{"compound": "C8H8N2O2", "space_group": "C2/c", "system": "at 3 GPa", "method": "rVV10", "remark": "without LO-TO splitting", "maximum zone-center phonon frequency (no LO-TO splitting) [cm⁻¹]": 3155}
{"compound": "Ag1 F4 Sc1", "space_group": "P4/mmm", "method": "GGA-PBEsol", "remark": "without LO-TO splitting", "maximum zone-center phonon frequency (no LO-TO splitting) [cm⁻¹]": 453}
{"compound": "octafluoronaphthalene (C10F8)", "method": "HSE06+D3(BJ)", "remark": "without LO-TO splitting", "maximum zone-center phonon frequency (no LO-TO splitting) [cm⁻¹]": 1724}
{"compound": "rocksalt YN", "space_group": "Fm-3m", "system": "-0.8% biaxial strain in the (110) plane", "method": "HSE", "remark": "without LO-TO splitting", "maximum zone-center phonon frequency (no LO-TO splitting) [cm⁻¹]": 238}
{"compound": "CuNbSe3", "space_group": "R-3", "method": "MACE-MPA-0 (machine-learned potential)", "remark": "without LO-TO splitting", "maximum zone-center phonon frequency (no LO-TO splitting) [cm⁻¹]": 194}
{"compound": "Al1 Ir1 Mn1 Nb1", "space_group": "F-43m", "method": "MACE-MPA-0 (machine-learned potential)", "remark": "without LO-TO splitting", "maximum zone-center phonon frequency (no LO-TO splitting) [cm⁻¹]": 287}
{"compound": "Cr4 Ga3 Hf1", "space_group": "P4/mmm", "method": "GGA-PBEsol", "remark": "without LO-TO splitting", "maximum zone-center phonon frequency (no LO-TO splitting) [cm⁻¹]": 255}
{"compound": "Cu2 Ge3 Rh1 Sc3", "space_group": "Amm2", "method": "SevenNet-l3i5 (machine-learned potential)", "remark": "without LO-TO splitting", "maximum zone-center phonon frequency (no LO-TO splitting) [cm⁻¹]": 248}
{"compound": "Hg1 Pb1 Se2 Te2 Zn2", "space_group": "P1", "method": "MACE-MPA-0 (machine-learned potential)", "remark": "without LO-TO splitting", "maximum zone-center phonon frequency (no LO-TO splitting) [cm⁻¹]": 186}
{"compound": "Al1 Ga1 S2 Se1", "space_group": "Cm", "method": "GGA-PBEsol", "remark": "without LO-TO splitting", "maximum zone-center phonon frequency (no LO-TO splitting) [cm⁻¹]": 426}
{"compound": "C18Br6", "space_group": "Fdd2", "system": "at 4.5 GPa", "method": "HSE06+D3(BJ)", "remark": "without LO-TO splitting", "maximum zone-center phonon frequency (no LO-TO splitting) [cm⁻¹]": 2301}
{"compound": "Cu2 O4 Sc1", "space_group": "I4_1/a", "method": "MACE-MPA-0 (machine-learned potential)", "remark": "without LO-TO splitting", "maximum zone-center phonon frequency (no LO-TO splitting) [cm⁻¹]": 571}
{"compound": "Cl5 H1 Si2", "space_group": "P2_1/c", "method": "rVV10", "remark": "without LO-TO splitting", "maximum zone-center phonon frequency (no LO-TO splitting) [cm⁻¹]": 2207}
{"compound": "Co1 Ti1", "space_group": "Pm-3m", "method": "r²SCAN", "remark": "not the ground state; without LO-TO splitting", "maximum zone-center phonon frequency (no LO-TO splitting) [cm⁻¹]": 244}
{"compound": "Pb3Nb2O8", "space_group": "R-3m", "method": "SevenNet-0 (machine-learned potential)", "remark": "without LO-TO splitting", "maximum zone-center phonon frequency (no LO-TO splitting) [cm⁻¹]": 826}
{"compound": "Co2 Ni1 Pd1 Sn4", "space_group": "Amm2", "method": "PET-OMat-S (machine-learned potential)", "remark": "without LO-TO splitting", "maximum zone-center phonon frequency (no LO-TO splitting) [cm⁻¹]": 219}